Calculated properties

crystal	symmetry	case	functional	remark	result
SiGe (F-43m) with Mg on 1.56% of the Ge sites (3.7×10²⁰ cm⁻³)	-	ordered alloy, periodic array of neutral dopants, at the undoped r2SCAN lattice, no spin-orbit coupling	LAK on r²SCAN geometries	not checked against measurements; its carriers are neither clearly free nor bound	total magnetization per dopant atom 1.68 μ_B; spin magnetic moment at the Mg site 0.05 μ_B; mag. moment on the atoms bonded to Mg 0.33 μ_B
the reaction HCOOH* → CHOH* + O* on Rh(111) precovered with 2.5 Me-amd per nm²	-	1.57 nm² cell, Me-amd: N,N'-dimethylacetamidinate	harmonic transition-state theory on r²SCAN+rVV10//rev-vdW-DF2	the same calculation in rev-vdW-DF2 missed its lab check on clean surfaces' barriers; the barrier may be too high, as the path starts above the reactants' lowest state; any barrier to entering the layer is left out; the slab's lower magnetic state isn't used	log10 of the reactive sticking probability at 300 °C, assuming no blocking by the layer -4.3
the reaction SiH2I2* → SiH2I* + I* on Si-terminated TaSi2(10-12) precovered with 7.9 Br per nm²	-	1.53 nm² cell	optB88-vdW//rev-vdW-DF2	the same calculation in rev-vdW-DF2 missed its lab check on clean surfaces' barriers; the layer has a lower arrangement that the search missed; the surface itself rearranges; the layer rearranges into a higher form than its reference, and a lower one may exist; may include a further rebuilding of the surface; only an estimate, as no saddle converged; it binds differently on the clean surface	ΔEa,app (covered − clean), with gas-phase reference states 2.90 eV
amorphous gallium-zinc oxide (1:1 Ga:Zn)	-	O atom (bonded to 2 Ga and 1 Zn; 4.00 Å from the defect) at interstitial H (charge -1; as H on metal; nearest metals Ga at 1.5 Å, Zn at 2.1 Å, Ga at 2.7 Å, Zn at 2.9 Å and Ga at 3.1 Å)	r2SCAN	such values missed their lab check; a learned potential made the glass; usually not the lowest form at this charge; includes a lasting rearrangement of the glass	nuclear quadrupole coupling constant C_Q of ¹⁷O 5.49 MHz; EFG tensor asymmetry 0.40
amorphous SiO2 with a surface OH density of 4.1 nm⁻²	-	band of the Si-O stretch of OH bonded to Si (3 modes per cell) at the reacting site before the step O-H* + O-Hf(OH)3* → (O)2Hf(OH)2* + H2O (earlier: HfCl4 binds at O-H and loses Cl as HCl, then H2O replaces the grafted group's Cl with OH, releasing HCl (three times)), simulation cell of 1.5 nm²	rev-vdW-DF2	one small patch, and a learned potential made the glass	average bond length for the stretching mode 1.620 Å
the gas-phase ligand exchange ZrF4 + SiH2Cl2 → ZrHF3 + SiHCl2F	-	-	ωB97X-D3(BJ)	-	Zr-H distance (new bond, first product) 1.85 Å; Zr–H Mayer bond order in the first product (new bond) 0.97; charge on Zr in the first product from Hirshfeld population analysis 0.95 e; interatomic distance R(Si-F) of the newly created bond in the second product 1.59 Å; Mayer bond order (MBO) of the newly formed Si–F bond in the second product 1.15; Hirshfeld charge on Si in the second product 0.43 e
gas-phase protolysis Pt(CH3)2CpCl + HCl → Pt(CH3)CpCl2 + CH4	-	-	transition-state theory with Eckart tunneling on ωB97M-V//ωB97X-D3(BJ)	this method missed its lab check on rates	log10 of the per-collision reaction probability at 100 °C in the high-pressure limit -23.1; log10 of the per-collision reaction probability at 200 °C in the high-pressure limit -19.1; log10 of the per-collision reaction probability at 300 °C in the high-pressure limit -16.4; log10 of the per-collision reaction probability at 400 °C in the high-pressure limit -14.6
amorphous multicomponent oxide with In, Ga and Zn cations in a mole ratio of 1:1:2	-	Zn atom (bonded to 5 O; to 4 O without the defect; 3.70 Å from the defect) at an O vacancy holding one H (charge -1; as H on metal; the missing O was bonded to 1 Ga and 2 Zn; nearest metals Zn at 1.6 Å, Ga at 1.7 Å, Zn at 2.1 Å, Zn at 3.2 Å and Ga at 3.3 Å)	LAK on r²SCAN geometries	such values missed their lab check; a learned potential made the glass; it may ionize in a larger cell; metals trap two of the electrons, and in HSE06 such forms are almost never as stable as charge +1	⁶⁷Zn NQCC (C_Q) 9.5 MHz
surface-hydroxylated (0001) α-Al2O3 (areal density of bridging OH = 15.3 nm⁻²)	-	C atom (in C9H24N3Zr; bonded to 3 H and N; one of 3 alike) of the adsorbed product of the step O-H* + Zr(NEtMe)4 → O-Zr(NEtMe)3* + HNEtMe, surface coverage 0.73 nm⁻²	PBEsol ΔSCF on r²SCAN+rVV10 geometries	not checked against measurements; the product may have lower forms	ΔBE C 1s vs. isolated Zr(NEtMe)4 molecule (C bonded to 3 H and N, 4-atom average) -1.41 eV
a shorted capacitor of wurtzite Al0.67Sc0.33N (0001) between Ti-ended TiN(111) electrodes	-	8 cation planes thick, ordered alloy with zigzag chains of the rarer cation, rock-salt TiN strained to fit the film, abrupt single-domain model, with 1 N removed and 1 O added for each outermost cation at its top interface, polarized away from the top interface	TASK on r²SCAN+rVV10 geometries	not checked against measurements; the electrode is strained by up to 5.6%	top-interface CBO shift from the stoichiometric-interface value 0.40 eV
dissociation of adsorbed Mo(cyclo[C(CHCH3)CHCHCHCH]) into Mo* and cyclo[C(CHCH3)CHCHCHCH]* on Mo(110)	-	-	harmonic transition-state theory on RPBE//rev-vdW-DF2	-	log₁₀(k_−1/s⁻¹), reverse step, per site with θ = 1 for each reacting adsorbate, T = 300 °C 10.0
a free-standing (101) film of 8 cation layers cut from polar orthorhombic (Pca21) HfO2	-	polar axis c, with 2 × (O replaced by 2 F) on each face per 36 Å² cell	LDA on r²SCAN+rVV10 geometries	not checked against measurements; includes the effect of the field from its faces' net charge; the bare film is only metastable; it may have no barrier to the lower form; only metastable	substitution energy per O replaced with 2 F, relative to the clean slab, with HF as reactant and H2O as by-product (negative if exothermic) -2.663 eV
anatase TiO2	I41/amd	N on O's site next to Y on Ti's site, charge +1, spin 1/2, about Cs symmetry, nucleus: O with 3 Ti at 1.91 to 1.99 Å, 2.7 Å from the atom with the most spin, mean of 2 alike	DD-PBE0 on HSE06 geometries	the sign means little, as η is near 1	nuclear quadrupole coupling constant of ¹⁷O -0.91 MHz
single Co interstitial in silicon-rich amorphous SiN:H with 13% H content	-	for q = 0, averaged over cells with only the lowest-energy site of each counted	DD-PBE0 on r²SCAN geometries	not checked against measurements; the glass is a bond-switching model; the glass settled further in some cells	dissolution energy with respect to a free Co atom -2.31 eV
Si2H6 adsorbed on GaN(0001), with OH on three in four of the top Ga atoms and H2O on the rest	-	coverage 0.95 per nm², intact	r²SCAN+rVV10	the slab has an unscreened polarization field; the surface is metastable, as it has a lower form; some Bader basins are ill defined	net charge of the adsorbed species by Bader partitioning 0.01 e
SiO2 on Si0.75Ge0.25(001) strained to Si	-	O atom (bonded to 2 Si at 1.61 to 1.67 Å with an angle of 131°; 3.1 Å from the defect's centre; 1.5 Å into the amorphous SiO2 from the interface) at a Si dangling bond (backed by two Si and one Ge, a centre of the Pb family) (charge -1; 0.7 Å into the Si0.75Ge0.25 from the interface) in a stack	HSE06 ΔSCF	atoms' shifts narrowly missed their lab check; one small model of the interface; the alloy is an ordered stand-in	O 1s core-level shift relative to the same atom in the defect-free structure -0.69 eV
OH-terminated 4H-SiC(0001), one OH per outermost Si atom	-	ordered monolayer of the aminosilane C11H19NSi (O-H* + R-SiMe2(NMe2) → O-SiMe2R* + HNMe2, R = benzyl), packing density 2.44 molecules/nm², 1 per supercell	rev-vdW-DF2	this kind of calculation missed its lab check; on the hexagonally stacked one of this polytype's two terraces	height of the monolayer's topmost atom above that of the uncoated surface, excluding hydrogen atoms 6.8 Å
c-BAs	-	point defect Na_B, 1×10²⁰ cm⁻³ defects in the -2 charge state, Na displaced on relaxation into an interstitial–vacancy-like pair, without phonon–carrier scattering	HSE06 (partly with r²SCAN force constants) + T-matrix and Boltzmann transport	the same calculation in r2SCAN missed its lab check on dopants that give free carriers; from a small supercell, whose images affect the defect strongly; rough, as a distortion around the defect is nearly unstable	average phonon-defect scattering rate at 1.5 THz due to force-constant changes only 2.2 ns⁻¹; average phonon-defect scattering rate at 2 THz due to force-constant changes only 18 ns⁻¹; average phonon-defect scattering rate at 3 THz due to force-constant changes only 73 ns⁻¹; average phonon-defect scattering rate at 4 THz due to force-constant changes only 140 ns⁻¹; average phonon-defect scattering rate at 6 THz due to force-constant changes only 100 ns⁻¹; average phonon-defect scattering rate at 8 THz due to force-constant changes only 94 ns⁻¹
Ir(hfac)(CO)2* → Ir(CF3C(O)CC(CF3)O)(CO)2* + H* on Ir(111) with 5.6 CO nm⁻² preadsorbed	-	1.61 nm² cell, hfac: hexafluoroacetylacetonate	r²SCAN+rVV10//rev-vdW-DF2	the same calculation in rev-vdW-DF2 missed its lab check on clean surfaces' barriers	reaction barrier measured from the adsorbed reactant 0.76 eV; apparent activation energy relative to the gas-phase reactant -1.64 eV
RuO2	P42/mnm	C migration by the interstitial mechanism, in the slowest direction, within the (001) plane	PBEsol + harmonic transition-state theory on rescaled r²SCAN geometries and vibrations	not checked against measurements; run without spin, though r2SCAN would give the crystal moments; one hop wasn't confirmed by a DFT saddle, so a barrier may be higher; most of the impurity would be trapped at vacancies, so a measured diffusivity would be lower	log₁₀ D (D in m²/s) at 100 °C -22.5; log₁₀ D (D in m²/s) at 400 °C -15.4; log₁₀ D (D in m²/s) at 800 °C -12.2; activation energy for diffusion from the Arrhenius slope at 400 °C 1.17 eV; log₁₀ of the diffusivity prefactor in m²/s at 400 °C -6.7
BN	#216	point defect Cr_B, total spin moment of 3 μB in the 0 charge state and 4 μB in the -1 charge state	DD-r²SCAN	-	generalised configuration coordinate offset ΔQ between the 0 and -1 charge states 0.96 amu^½ Å; maximum atomic displacement between charge states 0 and -1 0.11 Å
a shorted capacitor of tetragonal (P4mm) PbZr0.5Ti0.5O3 (001) between TiN(001) electrodes	-	17 cation planes thick, ending in (Zr,Ti)O2, ordered alloy, rock-salt TiN strained to fit the film, abrupt single-domain model, planes counted from the interface that the polarization points away from	r²SCAN+rVV10	not checked against measurements; the electrode is strained by up to 5.5%	out-of-plane polar shift between the cation and anion sublattices at cation layer 7 0.34 Å; out-of-plane polar shift between the cation and anion sublattices at cation layer 8 0.45 Å; out-of-plane polar shift between the cation and anion sublattices at cation layer 9 0.34 Å; out-of-plane polar shift between the cation and anion sublattices at cation layer 10 0.45 Å; out-of-plane polar shift between the cation and anion sublattices at cation layer 11 0.33 Å; out-of-plane polar shift between the cation and anion sublattices at cation layer 12 0.44 Å
surface-bound AlF on aluminum-terminated Ni2Al3(10-11)	-	-	detailed balance with unit sticking on rev-vdW-DF2	this method missed its lab check on binding energies	desorption rate constant at 200 °C, log10(k/s⁻¹) -5.0; desorption rate constant at 300 °C, log10(k/s⁻¹) -1.5; desorption rate constant at 400 °C, log10(k/s⁻¹) 1.0
Si-I	-	nearest-neighbor Zn_Si–Na_i pair, charge 0, spin 1/2, about Cs symmetry, nucleus: Si with 3 Si at 2.33 to 2.40 Å, 1 Zn at 2.45 Å and 1 Na at 2.73 Å, 4.02 Å from the atom with the most spin, mean of 2 alike	r²SCAN on HSE06 geometries	probably depends on the cell's size; rough, as it's sensitive to the k-mesh; the isotropic part lacks core polarization	isotropic HFCC of ²⁹Si -7.80 MHz; ²⁹Si dipolar hyperfine coupling T (A∥ = a_iso + 2T) -3.66 MHz